First-principles data

[HSE06 ΔSCF on r2SCAN+rVV10 geometries] hydroxylated anatase TiO2(001) slab with 4.7 terminally bound OH per nm² of surface, N atom (in C4H13N2OTi; bonded to 2 C and Ti; one of 2 alike) of the adsorbed product of the step O-Ti(NMe2)3* + H2O → O-Ti(NMe2)2(OH)* + HNMe2 (earlier: Ti(NMe2)4 binds at O-H and loses NMe2 as HNMe2), 0.78 nm⁻² coverage (remark: its lab check passed, but had no case like this; the real surface's full reconstruction is left out; the product may have lower forms): N 1s XPS binding energy referred to the vacuum level of the surface before adsorption and calibrated to a single measured peak = 402.92 eV
[r2SCAN ΔSCF on r2SCAN+rVV10 geometries] a-SiO2 (4.1 OH/nm²), N atom (in a molecule with no bond to the surface; bonded to H, C and N; donating an H bond to O) of intact adsorbed 1,2,4-triazole, 0.69 nm⁻² coverage (remark: its lab check passed, but had no case like this; one small patch, and a learned potential made the glass; the surface is metastable, as it has a lower form): N 1s XPS binding energy referred to the vacuum level of the surface before adsorption and calibrated to a single measured peak = 407.38 eV
[r2SCAN ΔSCF on r2SCAN+rVV10 geometries] hydroxylated monoclinic ZrO2(-111) surface (4.5 bridging OH/nm²), N atom (in C9H24N3Zr; bonded to 2 C and Zr, and to Zr of the surface; one of 2 alike) of the adsorbed product of the step O-H* + Zr(NEtMe)4 → O-Zr(NEtMe)3* + HNEtMe, 0.75 nm⁻² coverage (remark: its lab check passed, but had no case like this; the product may have lower forms): N 1s XPS binding energy referred to the vacuum level of the surface before adsorption and calibrated to a single measured peak = 402.46 eV
[r2SCAN ΔSCF on r2SCAN+rVV10 geometries] amorphous HfO2 with 6.7 F per nm², N atom (bonded to 2 H and C, and to Hf of the surface) of intact adsorbed aniline, coverage 0.84 per nm² (remark: its lab check passed, but had no case like this; one small patch, and a learned potential made the glass; the surface is metastable, as it has a lower form): N 1s XPS binding energy referred to the vacuum level of the surface before adsorption and calibrated to a single measured peak = 406.58 eV
[r2SCAN ΔSCF on r2SCAN+rVV10 geometries] pristine β-Si3N4(0001), surface N atom (bonded to 2 Si, and to Al of the adsorbate; 0.3 Å below the adsorbate-free surface's top heavy atom) beside intact adsorbed AlCl3, 0.67 nm⁻² coverage (remark: its lab check passed, but had no case like this; the surface is metastable, as it has a lower form; at best metastable, as a reacted form is lower): N 1s XPS binding energy referred to the vacuum level of the surface before adsorption and calibrated to a single measured peak = 402.94 eV, N 1s core-level shift with respect to the substrate line = 0.30 eV, initial-state component of the N 1s binding energy shift with respect to the substrate line = 0.15 eV, final-state component of the N 1s CLS (referenced to the substrate line) = 0.15 eV
[HSE06 ΔSCF on r2SCAN+rVV10 geometries] amorphous InGaZnO4 with 6.9 OH per nm², N atom (in C8H25N4Zr; bonded to 2 C and Zr, and to Ga of the surface) of reacted Zr(NMe2)4 (turned into C8H25N4Zr (with H from the slab, on Ga and O)), coverage 0.86 per nm² (remark: its lab check passed, but had no case like this; one small patch, and a learned potential made the glass; the surface is metastable, as it has a lower form; other products may be lower): N 1s XPS binding energy referred to the vacuum level of the surface before adsorption and calibrated to a single measured peak = 403.43 eV
[r2SCAN ΔSCF on r2SCAN+rVV10 geometries] bare NiSi (010) substrate (Pnma axes, b < a, c), N atom (bonded to H and 2 C, and to Si of the surface) of intact adsorbed HNEtMe, 0.89 nm⁻² coverage (remark: its lab check passed, but had no case like this; the thin slab distorts; the surface is metastable, as it has a lower form): N 1s BE (vs. EF, one-point calibration to experiment) = 400.91 eV
[RPBE ΔSCF on r2SCAN+rVV10 geometries] clean Mo(110) surface, N atom (bonded to C and N, and to 2 Mo of the surface) of intact adsorbed benzotriazole, 0.89 nm⁻² coverage (remark: its lab check passed, but had no case like this): N 1s BE (vs. EF, one-point calibration to experiment) = 399.42 eV